DFT results

LDA on rescaled PBEsol geometries predicts that the (5 5 2̄) facet of W in Im3̄m, no. 229 (unreconstructed, vicinal to (110)) (remark: not checked against measurements) has a workfunction of 4.62 eV. r2SCAN+rVV10 predicts that Pb-alloyed Ru(0001), with a top-layer Pb fraction of 0.25 (remark: the slab's magnetism may be an artefact; the added element's arrangement is assumed) has a workfunction of 4.32 eV. r2SCAN+rVV10 predicts that a pseudomorphic Ag bilayer on the Mo(110) surface (remark: the added element's arrangement is assumed) has a workfunction of 4.47 eV. RPBE gives Rh(111) with Co in a quarter of its top layer (remark: the added element's arrangement is assumed) a workfunction of 4.84 eV. rev-vdW-DF2 predicts that intermetallic Ni₂Al₃(022̄1) surface in P3̄m1, no. 164 (outer planes as cut: Al2/Al/Ni/Ni at depths of 0.0/0.1/0.8/0.9 Å, axes: 4.0 × 4.0 × 4.9 Å) (remark: not checked against measurements) has a workfunction of 4.48 eV. DFT (r2SCAN) predicts that (111) cleavage through a layer of interstitial H in Al in Fm3̄m, no. 225 (1.61 H per nm² or 1 per 9 primitive cells of the plane, neutral cell, cut between atomic planes 2.30 Å apart, with H on the relaxed surface after cleaving) has a workfunction (of the face with H) of 4.04 eV. RPBE//rev-vdW-DF2 predicts that the (211) face of MoSi₂ (molybdenum silicide) in I4/mmm, no. 139 (outer planes as cut: Si/Si/Mo/Si at depths of 0.0/0.5/0.9/1.4 Å, axes: 3.2 × 3.2 × 7.9 Å) (remark: not checked against measurements) has a workfunction of 4.92 eV. In the lab, MoSi2 (I4/mmm) shows a work function of 4.73 eV. rev-vdW-DF2 gives the (100) face of ScSi (scandium silicide) in Cmcm, no. 63 (axes: 4.0 × 9.9 × 3.7 Å) (remark: not checked against measurements) a workfunction of 4.12 eV. rev-vdW-DF2 gives the (100) surface of Ni2Si in Pnma (outer planes as cut: Ni/Ni/Ni/Si at depths of 0.0/0.4/1.1/1.3 Å, axes: 5.0 × 3.7 × 7.0 Å) (remark: not checked against measurements) a workfunction of 4.84 eV. When Ni2Si (Pnma) is measured, the work function is 4.94 eV. r2SCAN+rVV10 gives Ir(111) with a 0.25 ML carbon adlayer (remark: the added element's arrangement is assumed) a workfunction of 5.77 eV. r2SCAN+rVV10 on rescaled PBEsol geometries gives the (132) surface of Cu in Fm-3m (unreconstructed, vicinal to (111)) (remark: not checked against measurements) a workfunction of 4.50 eV. As measured, Cu (fcc, Fm-3m) has a work function of 4.4 eV (polycrystal). RPBE//rev-vdW-DF2 predicts that the (102) face of WSi₂ (tungsten silicide) in I4/mmm, no. 139 (outer planes as cut: W/Si/Si/W at depths of 0.0/0.4/0.8/1.2 Å, axes: 3.2 × 3.2 × 7.9 Å) (remark: not checked against measurements) has a workfunction of 4.00 eV. In the lab, WSi2 (I4/mmm) shows a work function of 4.7 eV (300 K). rev-vdW-DF2 gives the (201) face of HfSi (hafnium silicide) in Pnma, no. 62 (outer planes as cut: Si/Si/HfSi/Hf at depths of 0.0/0.3/0.9/1.5 Å, axes: 6.9 × 3.8 × 5.2 Å) (remark: not checked against measurements) a workfunction of 4.74 eV. rev-vdW-DF2 gives intermetallic ZrAl₃(112) surface in I4/mmm, no. 139 (outer planes as cut: Al2/Zr/Al/Al2 at depths of 0.0/0.6/0.7/1.3 Å, axes: 4.0 × 4.0 × 17.3 Å) (remark: not checked against measurements) a workfunction of 4.30 eV. Experiment gives ZrAl3 (phase not stated) a work function of 3.31 eV (1400 K, approximate). r2SCAN+rVV10//rev-vdW-DF2 predicts that the (210) face of TiSi (titanium silicide) in Pnma, no. 62 (outer planes as cut: Ti2/Ti2/Si2/Si2 at depths of 0.0/0.5/0.6/2.3 Å, axes: 6.5 × 3.6 × 5.0 Å) (remark: not checked against measurements) has a workfunction of 3.52 eV. RPBE//rev-vdW-DF2 gives intermetallic IrAl(100) surface in Pm3̄m, no. 221 (outer planes as cut: Al/Ir/Al/Ir at depths of 0.0/1.5/3.0/4.5 Å) (remark: not checked against measurements) a workfunction of 4.21 eV.